Simulation summary

hybrid DFT (HSE06) predicts that an ultrathin sheet of Sn3Se5S has a calculated Eg^dir of 1.908 eV. DFT (PBEsol) predicts that Hf2TiMoO8 (P2) has a magnetic moment per atom of 0.17 μ_B/atom.